Computed values

With PBEsol ΔSCF on r2SCAN+rVV10 geometries, we obtain for an S atom (bonded to Si and Ti of the surface) of reacted SO2 (split into 2 × O (on Si and Ti) and S (on Si and Ti)) on bare C54-TiSi2(001) (coverage 0.64 per nm²) (remark: its lab check passed, but had no case like this; the thin slab distorts; the surface is metastable, as it has a lower form; other products may be lower) an EB(S 2p3/2) (EF = 0, calibrated to one experimental line) of 160.91 eV.